Hf2TeSe6 [P-31m] by GW (G₀W₀@HSE06) => calculated band-gap energy 2.1 eV